DFT results

Zn5Au6Mg(001) (space group Immm), slab thickness = 19.7 Å; r²SCAN+SOC; work function: 4.87 eV
Sr2Ag, (101) film, about 10 Å thick, with La for the outermost Sr; DFT (r2SCAN); work function: 2.72 eV